Computed values

Within HSE06 hybrid DFT, hexagonal Ag2Rb2SeTe (P-6m2) (biaxially strained by -3% in the (10-10) plane) is found to have a calculated band gap of 0.62 eV. orthorhombic Al3As2Sb (Imm2) was studied in DFT (PBEsol), where its calculated band gap equals 0.96 eV. Lu3YO (Pm-3m) (at 0.5 GPa) was studied in AM05, where its calculated band gap equals 0.00 eV. Within HSE06 hybrid DFT, hexagonal C2GeInMo4 (P-6m2) is found to have a calculated band gap of 0.00 eV.